Calculated properties

Formula, Case, Theory, Remark, Segregation energy from a substitutional site in bulk Mo (negative if bound) [eV]
Ru at the Σ9 (221)[1-10] symmetric tilt grain boundary in bcc Mo, "substituting for Mo 0.8 Å from the boundary plane, one solute atom per 0.89 nm²", r2SCAN, this method missed its lab check, -1.26